DFT results

Calculations on the reaction MoO(Cp)* → Mo(Cp)* + O* on Mo(110) with RPBE//rev-vdW-DF2 (remark: this method puts whole depositions too far uphill) yield a reaction energy (each species adsorbed separately) of -0.06 eV.